Sc3Se2S (space group Immm), (100) surface, 9.4 Å film / r2SCAN+SOC / electronic density of states near the Fermi level (within about 0.2 eV) 0.660 states/eV per atom
TiNi3Al6 (space group Amm2) / AM05 / electronic density of states near the Fermi level (within about 0.4 eV) 0.504 states/eV per atom
Pt9CrNb2 (space group P4/mmm) / AM05 / electronic density of states near the Fermi level (within about 0.4 eV) 0.664 states/eV per atom / spin polarisation of the electronic states near the Fermi level 37.23 % / largest local magnetic moment (spin contribution) 3.374 μ_B
Pd12AuIn3 (space group P4/mmm), Pb substituting for In (site 2 of 2), 1 in 6 / BEEF-vdW / energy of substitution 0.7 eV